Calculated properties

At the DD-r2SCAN level, Mg incorporated on the Si sublattice (Mg$_{\mathrm{Si}}$) in 4H-SiC (Si_k site, net magnetic moment 1 μB when the charge is -1 and 0 μB when it is -2) (remark: such values missed their lab check) shows a lattice relaxation energy in charge state -1, starting from the relaxed structure of charge state -2 of 0.36 eV, a Huang–Rhys factor in charge state -1, starting from the geometry of charge state -2 of 5.1, an effective vibrational energy ħΩ of the charge -1 state along the -1/-2 configuration coordinate of 62 meV, a lattice relaxation energy in charge state -2, starting from the relaxed structure of charge state -1 of 0.43 eV, a Huang–Rhys factor in charge state -2, starting from the geometry of charge state -1 of 5.6 and an effective vibrational energy ħΩ of the charge -2 state along the -1/-2 configuration coordinate of 70 meV. At the HISS level, Pt on Si's site next to Sn on Si's site in diamond cubic Si (Fd-3m) (net spin 0 μB at charge 0 and 1 μB at charge -1) (remark: the spin is unsure; such values missed their lab check) shows a lattice relaxation energy in charge state 0, starting from the relaxed structure of charge state -1 of 0.13 eV, a Huang–Rhys factor in charge state 0, starting from the geometry of charge state -1 of 7.2, an effective vibrational energy ħΩ of the charge 0 state along the 0/-1 configuration coordinate of 19 meV, a lattice relaxation energy in charge state -1, starting from the relaxed structure of charge state 0 of 0.12 eV, a Huang–Rhys factor in charge state -1, starting from the geometry of charge state 0 of 7.0 and an effective vibrational energy ħΩ of the charge -1 state along the 0/-1 configuration coordinate of 18 meV. According to r²SCAN, Re incorporated on the Hf sublattice (Re$_{\mathrm{Hf}}$) in monoclinic HfO$_{2}$ (spin-polarized, total moment 3 μB at charge state -2 and 2 μB at charge state -3, not the lowest-energy structure but a metastable one at charge state -3) (remark: one charge is never the lowest (negative U); the spin is unsure; one charge would lose its carrier to a band; from an extrapolated curve; such values missed their lab check) has a lattice relaxation energy in charge state -3, starting from the relaxed structure of charge state -2 of 0.73 eV and a Huang–Rhys factor in charge state -3, starting from the geometry of charge state -2 of 28. According to DD-r2SCAN, Sb incorporated on the Si sublattice (Sb$_{\mathrm{Si}}$) in α-quartz SiO$_{2}$ (spin-polarized, total moment 1 μB at charge state 0 and 0 μB at charge state -1, not the lowest-energy structure but a metastable one at charge state 0) (remark: such values missed their lab check) has a lattice relaxation energy in charge state 0, starting from the relaxed structure of charge state -1 of 1.49 eV, a Huang–Rhys factor in charge state 0, starting from the geometry of charge state -1 of 54, an effective vibrational energy ħΩ of the charge 0 state along the 0/-1 configuration coordinate of 23 meV, a lattice relaxation energy in charge state -1, starting from the relaxed structure of charge state 0 of 1.70 eV, a Huang–Rhys factor in charge state -1, starting from the geometry of charge state 0 of 51 and an effective vibrational energy ħΩ of the charge -1 state along the 0/-1 configuration coordinate of 28 meV. At the r²SCAN level, W incorporated on the Ga sublattice (W$_{\mathrm{Ga}}$) in zinc-blende GaP (F$\bar{4}$3m, no. 216) (spin magnetic moments of 1 and 0 μB in charge states 0 and -1, respectively) (remark: such values missed their lab check) shows a lattice relaxation energy in charge state 0, starting from the relaxed structure of charge state -1 of 0.08 eV, a Huang–Rhys factor in charge state 0, starting from the geometry of charge state -1 of 2.7, an effective vibrational energy ħΩ of the charge 0 state along the 0/-1 configuration coordinate of 24 meV, a lattice relaxation energy in charge state -1, starting from the relaxed structure of charge state 0 of 0.08 eV, a Huang–Rhys factor in charge state -1, starting from the geometry of charge state 0 of 2.7 and an effective vibrational energy ħΩ of the charge -1 state along the 0/-1 configuration coordinate of 24 meV. According to DD-r2SCAN, P incorporated on the Si sublattice (P$_{\mathrm{Si}}$) in β-Si$_{3}$N$_{4}$ (spin magnetic moments of 0 and 1 μB in charge states +1 and 0, respectively) (remark: one charge is never the lowest (negative U); such values missed their lab check) has a lattice relaxation energy in charge state +1, starting from the relaxed structure of charge state 0 of 2.10 eV, a Huang–Rhys factor in charge state +1, starting from the geometry of charge state 0 of 31, an effective vibrational energy ħΩ of the charge +1 state along the +1/0 configuration coordinate of 64 meV, a lattice relaxation energy in charge state 0, starting from the relaxed structure of charge state +1 of 1.19 eV, a Huang–Rhys factor in charge state 0, starting from the geometry of charge state +1 of 18 and an effective vibrational energy ħΩ of the charge 0 state along the +1/0 configuration coordinate of 58 meV. At the r²SCAN level, the F interstitial (F$_{\mathrm{i}}$) in monoclinic ZrO$_{2}$ (spin-polarized, total moment 1 μB at charge state 0 and 0 μB at charge state -1, not the lowest-energy structure but a metastable one at charge state -1) (remark: from an extrapolated curve; such values missed their lab check) shows a lattice relaxation energy in charge state 0, starting from the relaxed structure of charge state -1 of 1.26 eV and a Huang–Rhys factor in charge state 0, starting from the geometry of charge state -1 of 36. According to r²SCAN, interstitial Pt in wurtzite GaN (P63mc) (net spin 1 μB at charge +1 and 0 μB at charge 0) (remark: such values missed their lab check) has a lattice relaxation energy in charge state +1, starting from the relaxed structure of charge state 0 of 0.50 eV, a Huang–Rhys factor in charge state +1, starting from the geometry of charge state 0 of 11, an effective vibrational energy ħΩ of the charge +1 state along the +1/0 configuration coordinate of 37 meV, a lattice relaxation energy in charge state 0, starting from the relaxed structure of charge state +1 of 0.53 eV, a Huang–Rhys factor in charge state 0, starting from the geometry of charge state +1 of 11 and an effective vibrational energy ħΩ of the charge 0 state along the +1/0 configuration coordinate of 40 meV. According to r²SCAN, Ni on Al's site in wurtzite AlN (P63mc) (net spin 2 μB at charge +1 and 3 μB at charge 0) (remark: from an extrapolated curve; such values missed their lab check) has a lattice relaxation energy in charge state +1, starting from the relaxed structure of charge state 0 of 0.41 eV and a Huang–Rhys factor in charge state +1, starting from the geometry of charge state 0 of 5.7. According to DD-r2SCAN, a Ga interstitial (Ga$_{\mathrm{i}}$) in beta-Ga$_{2}$O$_{3}$ (spin magnetic moments of 0 and 1 μB in charge states +3 and +2, respectively) (remark: one charge is never the lowest (negative U); such values missed their lab check) has a lattice relaxation energy in charge state +3, starting from the relaxed structure of charge state +2 of 1.76 eV, a Huang–Rhys factor in charge state +3, starting from the geometry of charge state +2 of 45, an effective vibrational energy ħΩ of the charge +3 state along the +3/+2 configuration coordinate of 35 meV and an effective vibrational energy ħΩ of the charge +2 state along the +3/+2 configuration coordinate of 38 meV. At the DD-r2SCAN level, a vacancy–Li defect pair (v$_{\mathrm{O}}$–Li$_{\mathrm{Zn}}$) in ZnGaInO$_{4}$ (P2/m, no. 10) (ordered-cation cell, O site, neighbours 3 In + 1 Zn, d$_{avg}$ = 2.12 Å, M = 0 μB (q = +1), M = 1 μB (q = 0), metastable at q = +1) (remark: one charge is never the lowest (negative U); from an extrapolated curve; such values missed their lab check) shows a lattice relaxation energy in charge state 0, starting from the relaxed structure of charge state +1 of 0.92 eV and a Huang–Rhys factor in charge state 0, starting from the geometry of charge state +1 of 36. At the HSE level, Au on In's site in zinc-blende InP (F-43m) (net spin 3 μB at charge +1 and 2 μB at charge 0) (remark: the spin is unsure; such values missed their lab check) shows a lattice relaxation energy in charge state +1, starting from the relaxed structure of charge state 0 of 0.14 eV, a Huang–Rhys factor in charge state +1, starting from the geometry of charge state 0 of 12, an effective vibrational energy ħΩ of the charge +1 state along the +1/0 configuration coordinate of 10 meV, a lattice relaxation energy in charge state 0, starting from the relaxed structure of charge state +1 of 0.15 eV, a Huang–Rhys factor in charge state 0, starting from the geometry of charge state +1 of 12 and an effective vibrational energy ħΩ of the charge 0 state along the +1/0 configuration coordinate of 11 meV. At the r²SCAN level, a missing O atom (v$_{\mathrm{O}}$) in cubic Y$_{2}$O$_{3}$ (Ia$\bar{3}$, no. 206) (spin magnetic moments of 1 and 0 μB in charge states +1 and 0, respectively) (remark: such values missed their lab check) shows a lattice relaxation energy in charge state +1, starting from the relaxed structure of charge state 0 of 0.73 eV, a Huang–Rhys factor in charge state +1, starting from the geometry of charge state 0 of 16, an effective vibrational energy ħΩ of the charge +1 state along the +1/0 configuration coordinate of 37 meV, a lattice relaxation energy in charge state 0, starting from the relaxed structure of charge state +1 of 0.70 eV, a Huang–Rhys factor in charge state 0, starting from the geometry of charge state +1 of 15 and an effective vibrational energy ħΩ of the charge 0 state along the +1/0 configuration coordinate of 36 meV.